{"formula": "amorphous Si3N4, surface groups: 4.3 NH2/nm² + 4.3 NH/nm²", "case": "reaction Ru(chd)(CO)3 → RuC9H8O3(NH2)* (in which the surface's Si-N bond parts, with what it took from the surface in brackets; Ru(chd)(CO)3 = tricarbonyl(1,3-cyclohexadiene)ruthenium) at a full inhibitor layer of acetylacetone (enol) (bound by Hacac + NH2* → C5H7O2* + NH3; 3.4 per nm²), simulation cell cross-section 1.16 nm²", "xc": "r2SCAN+rVV10", "remark": "not checked against measurements; from a constrained structure, not a true saddle; its edge-sharing tetrahedra may be unusually reactive; one patch of a glass that a learned potential made; the slab has a lower form", "apparent barrier (transition state vs. separated reactants) [eV]": 3.86, "barrier height measured from the adsorbed state [eV]": 4.49, "ΔE_TS, inhibited minus uninhibited surface, each at its best site [eV]": 2.94}
{"formula": "Ta(NH2)(ads) → Ta(NH)(ads) + H(ads) on ε-TaN(10-11) (N termination)", "xc": "rev-vdW-DF2", "remark": "this method missed its lab check", "activation energy from the adsorbed reactant [eV]": 0.92}
{"formula": "alpha-Al2O3", "sg": "R-3c", "case": "O vacancy complexed with Al-site C, charge 0, spin 1/2, about C1 symmetry, nucleus: Al with 5 O at 1.85 to 2.00 Å and 1 C at 2.23 Å, 2.23 Å from the atom with the most spin", "xc": "r2SCAN on HSE06 geometries", "remark": "this charge is never the stable one; the isotropic part lacks core polarization", "²⁷Al Fermi contact coupling A_iso [MHz]": 71.8, "b(²⁷Al) = (A_∥ − A_iso)/2 [MHz]": 6.97}
{"formula": "diamond cubic Si", "case": "W in an interstitial position, charge +1, spin 1/2, about C3v symmetry, nucleus: Si with 4 Si at 2.34 to 2.35 Å, 4.84 Å from the atom with the most spin", "xc": "r2SCAN on HSE06 geometries", "remark": "sensitive to the k-mesh", "Voronoi spin population of the atom [electrons]": 0.050}
{"formula": "surface step H2O* + Br* → HBr* + OH* on an Mo(110) slab carrying 6.2 preadsorbed Br atoms per nm²", "case": "cell cross-section 1.12 nm^2", "xc": "optB88-vdW//rev-vdW-DF2", "remark": "the same calculation in rev-vdW-DF2 missed its lab check on clean surfaces' barriers; the barrier may be too high, as the path starts above the reactants' lowest state; the saddle is mainly another motion than the bond's breaking", "E_a relative to separately adsorbed reactants [eV]": 1.63, "transition-state energy relative to the separately adsorbed products [eV]": 0.59, "transition-state destabilization relative to the clean surface, both energies referenced to the gas (positive = less stable) [eV]": 0.60}
{"formula": "isolated neutral O–Ba diatomic system", "case": "lowest-energy electronic solution found, vs. two non-interacting atoms", "xc": "scalar-relativistic LDA", "remark": "not checked against measurements", "E_int at R = 0.2 Å [eV]": 8048.0, "E_int at R = 0.25 Å [eV]": 4948.2, "E_int at R = 0.3 Å [eV]": 3266.2, "E_int at R = 0.35 Å [eV]": 2273.1, "E_int at R = 0.4 Å [eV]": 1623.8, "E_int at R = 0.45 Å [eV]": 1173.4}
{"formula": "La-doped AlN in the planar-constrained layered hexagonal phase (8.33% overall cation substitution, dopants only in every other (0001) plane)", "case": "Al44La4N48 cell at its equilibrium lattice parameters", "xc": "r2SCAN+rVV10", "ECN(Al)": 4.4, "mean bond length of aluminum atoms [Å]": 1.958, "ECN(La)": 4.8, "mean bond length of lanthanum atoms [Å]": 2.313, "ECN(N)": 4.2, "mean bond length of nitrogen atoms [Å]": 1.964}
{"formula": "gas-phase ligand-exchange reaction TaF5 + SiH(CH3)3 → TaHF4 + SiF(CH3)3", "xc": "PW6B95-D3(BJ)//ωB97X-D3(BJ)", "remark": "not checked against measurements", "ΔH_r(T = 298 K) [kJ/mol]": 16.4}
{"formula": "the gas-phase dissociation BuPO3H2⁺ (rearranged) → CH3CH2CH2CH2PO2OH⁺ (rearranged) + H", "case": "parent molecule: butylphosphonic acid", "xc": "ωB97M-V//ωB97X-D3(BJ)", "remark": "not checked against measurements", "reaction energy for dissociation at 0 K [eV]": 3.66}
{"formula": "reaction AlCl2(PH3)(g) → AlCl(PH3)(g) + Cl(g)", "xc": "CCSD(T)//ωB97X-D3(BJ)", "remark": "not checked against measurements", "bond dissociation energy D_0 [eV]": 3.40}
{"formula": "amorphous In-Ga-Zn-O (In:Ga:Zn = 10:1:1)", "case": "O atom (bonded to 4 In; 3.46 Å from the defect) at interstitial H (charge +1; as a hydroxyl; nearest metals Zn at 2.2 Å, In at 2.6 Å, In at 2.7 Å, In at 2.8 Å and In at 2.9 Å)", "xc": "r2SCAN meta-GGA", "remark": "such values missed their lab check; a learned potential made the glass", "nuclear quadrupole coupling constant C_Q of ¹⁷O [MHz]": 2.52, "quadrupole asymmetry parameter η": 0.39}
{"formula": "an isolated pair of neutral Zn and Nb atoms", "case": "lowest electronic state found, spin-unrestricted", "xc": "scalar-relativistic r2SCAN", "N_α − N_β at R = 1.3 Å": 3, "N_α − N_β at R = 1.4 Å": 5, "N_α − N_β at R = 1.5 Å": 5, "N_α − N_β at R = 1.6 Å": 5, "N_α − N_β at R = 1.8 Å": 5, "N_α − N_β at R = 2 Å": 5}
{"formula": "aqueous-phase acidic Si–Cl hydrolysis with H3O⁺ in a SiH(SiH3)2–Cl cluster representing silicon after halogen etching", "case": "3 extra explicit H2O, [etchant] = 1 M, direct route, no adduct", "xc": "ωB97M-V/SMD//B3LYP-D4", "remark": "this method missed its lab check; probably too high, as the hydronium must stay beside the bond", "complexation free energy at 25 °C (reactant complex minus separated reactants) [kJ/mol]": 35.0, "ΔG‡ relative to separated reactants (Si-O forming, Si-Cl breaking, 25 °C) [kJ/mol]": 99.3, "Gibbs free energy of the product complex relative to the separated reactants at 25 °C [kJ/mol]": 62.8}
{"formula": "magnesium- and tungsten-codoped wurtzite AlN, with 12.5% and 4.17% of cation sites occupied, respectively", "case": "0 GPa, Al40Mg6W2N48 quasirandom supercell, single configuration", "xc": "r2SCAN+rVV10", "ECN(Al)": 3.9, "mean bond length of aluminum atoms [Å]": 1.888, "ECN(Mg)": 3.9, "mean bond length of magnesium atoms [Å]": 2.045, "ECN(W)": 4.0, "mean bond length of tungsten atoms [Å]": 1.871}
{"formula": "Mo(OH)⁻ formation by electron attachment to gas-phase MoO(OH) with loss of a neutral oxygen atom", "xc": "ωB97M-V//ωB97X-D3(BJ)", "remark": "not checked against measurements", "0 K thermochemical threshold energy [eV]": 5.77}
{"formula": "beta-MoSi2", "sg": "P6_222", "case": "Ta in an interstitial position", "xc": "DD-RSH-CAM", "remark": "the guest may have taken a host atom's site", "Ta–Mo nearest-neighbour bond length for charge +1 [Å]": 2.45, "Ta–Mo nearest-neighbour bond length for charge -1 [Å]": 2.54}
{"formula": "the aqueous cleavage of the Ge-Si bond of Ge(SiH3)(OH)2-SiH3 (a cluster model of SiGe) by F⁻", "case": "1 further explicit water, etchant at 1 mol/L, associative path", "xc": "LC-ωPBE-D3(BJ)/SMD//B3LYP-D4", "remark": "this method missed its lab check; with so few waters the separated reactants lie too high, so the etchant seems too reactive", "complexation free energy at 25 °C (reactant complex minus separated reactants) [kJ/mol]": 0.0, "first transition-state free energy referenced to the reactants at infinite separation (germanium–fluorine bond formation, 25 °C) [kJ/mol]": 14.2, "Gibbs free energy of the first intermediate (adduct) relative to the separated reactants at 25 °C [kJ/mol]": 3.6, "Gibbs energy at 25 °C of the second transition state, where the germanium–silicon bond breaks, referenced to infinitely separated reactants [kJ/mol]": 100.7, "ΔG(IM2) relative to isolated reactants (bond cleaved, new group on central atom, T = 25 °C) [kJ/mol]": 98.2, "Gibbs energy ΔG of transition state 3 (hydrogen transfer step) with respect to infinitely separated reactants at 25 °C [kJ/mol]": 102.6}
{"formula": "monoclinic HfO2", "case": "O vacancy complexed with Hf-site Al, charge 0, spin 1/2, on the O site with 3 Hf at a mean 2.08 Å, about C1 symmetry, nucleus: Hf with 6 O at 2.03 to 2.25 Å, 3.41 Å from the atom with the most spin", "xc": "HSE06 hybrid DFT", "remark": "hardly checked against measurements for such a metal; the orbital term is left out, and may be large; the isotropic part lacks core polarization", "smallest-magnitude principal value of the ¹⁷⁷Hf hyperfine tensor [MHz]": 104, "hafnium-177 hyperfine interaction tensor eigenvalue with the middle absolute value [MHz]": 110, "hafnium-177 hyperfine interaction tensor eigenvalue farthest from zero [MHz]": 137}
{"formula": "Cu(110) surface carrying 1.4 adsorbed iodine atoms per nm², with no termination before adsorption", "case": "reaction 1/2 I2(g) → I(surface), 0.72 nm^2 surface supercell", "xc": "rev-vdW-DF2//r2SCAN+rVV10", "remark": "r2SCAN+rVV10 missed its lab check", "mean reaction energy between zero coverage and this coverage [eV]": -1.91}
{"formula": "antipolar orthorhombic (Pbca) HfO2 with In on 6.25% of the cation sites and compensating vacancies on 1.56% of the O sites", "case": "stress-free, one quasi-random Hf30In2O63 cell", "xc": "HSE06 on r2SCAN+rVV10 geometries", "remark": "not checked against measurements", "calculated bandgap (counting any defect levels) [eV]": 5.3}
{"formula": "single-layer NbOBr2 with the NbOI2-type structure", "case": "at -2% strain along the halogen-bridged axis with the other axis held, in a form with no polar shift, on the polar form's lattice", "xc": "DFT-LDA", "remark": "not checked against measurements; it has no polar well", "energy relative to the polar phase [meV per 8-atom cell]": 0.01}
{"formula": "a-GaZnO (Ga:Zn = 2:1)", "case": "Ga atom (bonded to 4 O; 3.44 Å from the defect) at an O vacancy (charge 0; the missing O was bonded to 2 Ga and 2 Zn; nearest metals Ga at 1.4 Å, Ga at 1.6 Å, Zn at 2.1 Å, Zn at 2.6 Å and Ga at 3.4 Å)", "xc": "r2SCAN meta-GGA", "remark": "such values missed their lab check; a learned potential made the glass; the sign means little, as η is near 1", "⁷¹Ga C_Q [MHz]": -8.6, "quadrupole asymmetry parameter η": 0.91}
{"formula": "elementary step SiHCl* + * → SiCl* + H* on Mo5Si3(110) with Si termination", "xc": "harmonic transition-state theory on optB88-vdW//rev-vdW-DF2", "remark": "the same calculation in rev-vdW-DF2 missed its lab check on barriers", "log10 of the rate constant of the forward reaction in s⁻¹ at 200 °C": 6.1, "log10 of the rate constant of the forward reaction in s⁻¹ at 300 °C": 7.2, "log10 of the rate constant of the forward reaction in s⁻¹ at 400 °C": 8.0, "log10(k_rev/s⁻¹) at 300 °C, per site at unit coverages": 5.7}
{"formula": "hydrogenated amorphous silicon carbon nitride (SiCN:H) with 39 at.% H (model composition Si36N22C28H54)", "case": "reaction Si-C + HBr → Si-Br + H-C of one molecule with one Si-C bond, scissile bond of 1.92 Å chosen to give a low-energy transition structure, attacked Si center bearing 2 N and 2 C, departing C bearing 1 H and 3 Si, angled 93°, 102° and 146° from that bond", "xc": "r2SCAN+rVV10", "remark": "not checked against measurements; the glass is a bond-switching model", "energy of the pre-reaction complex relative to the gas-phase molecule and the bare glass [eV]": -0.52}
{"formula": "gaseous CF3CHF", "case": "name: 1,2,2,2-tetrafluoroethyl radical", "xc": "PBE0-D3(BJ)//ωB97X-D3(BJ)", "remark": "not checked against measurements", "vertical ionization potential [eV]": 10.44, "vertical first electron affinity [eV]": 0.52, "VDE (anion) [eV]": 2.21}
{"formula": "anatase TiO2 with 2 Lu for Ti and 1 O vacancy in 8 formula units", "case": "lowest arrangement found, stress-free, space group P1", "xc": "r2SCAN+rVV10", "remark": "not checked against measurements; the anatase cell is probably only metastable; the anatase cell is partly reconstructed", "effective co-ordination number of lutetium": 6.4, "Δr_max(Lu) from the ideal site [Å]": 1.11, "Δr_max(O) from the ideal site [Å]": 1.59}
{"formula": "wurtzite GaN", "case": "Li in an interstitial position, charge state +1", "xc": "r2SCAN meta-GGA", "distance from Li to each of its 4th through 6th closest N neighbors [Å]": 2.58, "bond-stretching force constant k between Li and its 4th through 6th closest N atoms [eV/Å²]": -0.9}
{"formula": "elementary step SiH2I* + * → SiH2* + I* on NbSi2(10-12) with Si termination", "xc": "r2SCAN+rVV10//rev-vdW-DF2", "remark": "not checked against measurements; a bond is so stretched that an adsorbate may be little more than its pieces", "surface reaction energy ΔE, each adsorbate in its own cell [eV]": -0.59}
{"formula": "CCC adsorbed on Ni-terminated δ-Ni2Si(100) (axes b < a < c)", "xc": "optB88-vdW//rev-vdW-DF2", "remark": "the same calculation in rev-vdW-DF2 missed its lab check", "E_f (vs. CH4(g), H2(g)) [eV]": 6.29}
{"formula": "MgAgSb", "sg": "F-43m", "xc": "r2SCAN + Boltzmann transport with electron-phonon scattering", "remark": "this method missed its lab check on Hall coefficients for a constant mean free path; without dispersion, so weakly bound layers or chains may lie too far apart; the functionals disagree on the Hall coefficient's sign", "ordinary low-field Hall coefficient R_H at 295 K (negative for electrons) [×10⁻¹⁰ m³/C]": 2.31, "Hall mobility limited by electron-phonon scattering at T = 295 K [cm² V⁻¹ s⁻¹]": 6.9}
{"formula": "gas-phase reaction PH2(tBu) + H2O → PH2(OH) + isobutane", "xc": "transition-state theory on ωB97M-V//PBE0-D3(BJ)", "remark": "not checked against measurements; the barrier from the reactants' complex may be much higher", "log10 of the pseudo-first-order rate constant in s⁻¹ at 100 Pa of co-reactant and 200 °C": -30.5, "log10 of the pseudo-first-order rate constant in s⁻¹ at 100 Pa of co-reactant and 300 °C": -24.7, "log10 of the pseudo-first-order rate constant in s⁻¹ at 100 Pa of co-reactant and 400 °C": -20.7}
{"formula": "Li7Sn2", "sg": "Cmmm", "case": "r2SCAN structure, axes c < a < b", "xc": "LAK + Boltzmann transport with a constant relaxation time", "remark": "the same calculation in r2SCAN missed its lab check on Hall coefficients for a constant mean free path; a component's sign depends on the scattering that is assumed; so anisotropic that a polycrystal's value can lie far from the mean", "ordinary Hall coefficient for B ∥ a and ω_cτ ≪ 1 at 295 K (R_H < 0 for electrons) [×10⁻¹⁰ m³/C]": -2.78, "initial slope dρ_H/dB of the ordinary Hall resistivity for B ∥ b at 295 K (negative if electron-like) [×10⁻¹⁰ m³/C]": -0.239, "R_H (ordinary, B → 0, B ∥ c, T = 295 K, negative if electron-like) [×10⁻¹⁰ m³/C]": -12.2, "orientationally averaged weak-field ordinary Hall coefficient at 295 K [×10⁻¹⁰ m³/C]": -5.09}